At the r²SCAN level, Na3LaTb2S6 [C2/m] shows a mean Bader basin volume V_Bader of Na of 9.5 Å^3, a mean Bader basin volume V_Bader of La of 20.7 Å^3, a mean Bader basin volume V_Bader of Tb of 16.2 Å^3 and a mean Bader basin volume V_Bader of S of 33.9 Å^3.
According to r²SCAN, BaAu6Si2 (barium gold silicide) [#123] has a mean Bader basin volume V_Bader of Ba of 23.3 Å^3, a mean Bader basin volume V_Bader of Au of 20.4 Å^3 and a mean Bader basin volume V_Bader of Si of 15.9 Å^3.
At the r²SCAN level, SrGe2O5 [#15] shows a mean Bader basin volume V_Bader of Sr of 15.6 Å^3, a mean Bader basin volume V_Bader of Ge of 7.0 Å^3 and a mean Bader basin volume V_Bader of O of 13.3 Å^3.
According to r²SCAN, TiVMn2 intermetallic [#123] has a mean Bader basin volume V_Bader of Ti of 10.1 Å^3, a mean Bader basin volume V_Bader of V of 11.7 Å^3 and a mean Bader basin volume V_Bader of Mn of 15.7 Å^3.